Calculated properties

Zn on Al's site near the interface of amorphous Al2O3 on amorphous InGa3Zn2O8 (0.2 Å into the amorphous Al2O3 from interface 2, at a site bonded to 4 O) was studied in HISS (remark: one site in one model; shallow levels aren't counted), where its energetically favored charge state with the Fermi level at the top of the valence band of amorphous InGa3Zn2O8 equals 1 e and its equilibrium defect charge in the n-type limit, E_F = E_C of amorphous InGa3Zn2O8 equals -1 e.